First-principles data

Within r²SCAN, the (210) face of HfO₂ [#61] is found to have a surface energy of 1.27 J/m².
Within r²SCAN, orthorhombic SrZrO₃ [#62] is found to have a density of 5.42 g/cm³, an energy above competing phases of -38 meV/atom and a cohesive energy of 6.79 eV/atom. Experimentally, SrZrO3 (Pnma) has a density of 5.48 g/cm³.